DFT-PBEsol predicts that SnHfO₄ [Pmn2₁] (keeping the SnGeO₄ lattice) (remark: doubtful: the cells may differ in a second way, such as a distortion that only some of them made, so their differences needn't come from the stated change) has a calculated band gap of 3.7 eV.
PET-OMAD-S (machine-learned potential) gives WMo2N3 [P-3m1] a bulk modulus of 353 GPa.
DFT-PBEsol gives ordered Hg₀.₂₅Zn₀.₇₅S₀.₅Te₀.₅ [P3m1] (under biaxial strain of -1% in the (0001) plane) a volume of 25 Å³/atom.
DFT-PBEsol predicts that CoPtPdMn [Pmmm] (remark: not the ground state) has a magnetic moment of 1.5 μB/atom.
DFT-r2SCAN predicts that Mg3ZnS4 [P3m1] has a lattice constant a of 3.952 Å, a lattice constant c of 12.90 Å, a density of 2.536 g/cm³ and a mean distance to the nearest neighbour of 2.402 Å.
DFT-PBEsol predicts that PbZrO₂Se [P4/mmm] has a formation energy of -1.9 eV/atom.
DFT-PBEsol gives EuGe2-type CaSi2 [P-3m1] a lowest optical phonon at the zone centre (negative if imaginary) of 186.2 cm⁻¹.
DFT-PBE predicts that Ba2LaTaO6 [C2/m] has a lattice constant a of 10.61 Å, a lattice constant b of 6.144 Å, a lattice constant c of 6.208 Å, a density of 6.925 g/cm³, a mean distance to the nearest neighbour of 2.200 Å and a β of the conventional cell of 125.1 °.
HSE06@PBE gives ordered Ga₀.₆₂₅Al₀.₃₇₅N [P3m1] a calculated band gap of 3.9 eV.
PET-OMat-S (machine-learned potential) gives Nb4WCN4 [P3m1] (remark: without LO-TO splitting) a highest zone-center phonon of 691 cm-1.
DFT-HSE06 predicts that Pb₄SnSe₅ [I4/mmm] ((001) in-plane biaxial strain of +2%, no out-of-plane cell relaxation) has a calculated band gap of 0.6 eV.
DFT-PBEsol predicts that SnNiTe2 [R-3m] has a density of 7.740 g/cm³, a mean distance to the nearest neighbour of 2.752 Å, a lattice constant a of 3.926 Å, a lattice constant c of 20.86 Å and a mean distance from the Sn site to its 6 nearest neighbours of 3.119 Å.
DFT-r2SCAN gives cubic perovskite CaNbO₃ (keeping the SrNbO₃ lattice) a density of states within about 0.2 eV of the Fermi level of 0.249 states/eV per atom.
optB88-vdW gives TaPtSe₄ [P2/m] (keeping the TaPtS₄ lattice) a calculated band gap of 0.0 eV.
rev-vdW-DF2 predicts that SnZrWSe₆ [P3m1] (external pressure of 6 GPa) has a lattice constant a of 3.575 Å, a lattice constant c of 17.25 Å, a density of 7.549 g/cm³, a mean distance to the nearest neighbour of 2.617 Å, a shortest distance from Zr to its first shell of neighbours of 2.639 Å and a longest distance from Zr to its first shell of neighbours of 2.647 Å.
AM05 predicts that TiMoCo₂ [Cmmm] has a calculated band gap of 0.0 eV.
PET-OMat-S (machine-learned potential) predicts that PdNiSi4 [R-3m] (remark: doubtful: it relaxed to a cell whose proportions differ from the given one's by over 8%) has a bulk modulus of 132 GPa.
PBE+D3 predicts that MgIn₂GeO₆ [R3] (keeping the CdIn₂GeO₆ lattice) has a calculated smallest direct gap of 1.287 eV.
DFT-PBE predicts that Hf₂ZrSnO₈ [Cmmm] has a lattice constant a of 6.869 Å, a lattice constant b of 6.899 Å, a lattice constant c of 6.479 Å, a density of 7.517 g/cm³, a mean distance to the nearest neighbour of 2.097 Å and a shortest distance from Zr to its first shell of neighbours of 2.113 Å.
MACE-MPA-0 (machine-learned potential) gives ordered NiGe₀.₁₂₅Si₀.₈₇₅ [Pm] a formation energy of -0.5 eV/atom.
DFT-PBE gives TaZrN2 [P3m1] (at 1.5 GPa) a volume of 14 Å³/atom.
DFT-PBEsol gives ordered Si₀.₅Ge₀.₅ [I2₁2₁2₁] (remark: doubtful) a mean electronic relative permittivity of 15.61 and a long-wavelength refractive index (mean over directions) of 3.951.
SevenNet-0 (machine-learned potential) gives Mn₂AgZn [P4/mmm] (remark: doubtful: it relaxed to a cell whose proportions differ from the given one's by over 8%) a bulk modulus of 75 GPa.
DFT-PBEsol predicts that wurtzite magnesium monosulfide has a lowest optical phonon at the zone centre (negative if imaginary) of 84.61 cm⁻¹, a mean electronic relative permittivity of 4.114, a long-wavelength refractive index (mean over directions) of 2.028 and a birefringence (extraordinary less ordinary index) of 0.029. When MgS (B1, Fm-3m) is measured, the refractive index is 2.271 (at 589 nm). When MgS (rock-salt, Fm-3m) is measured, the electronic permittivity is 5.11.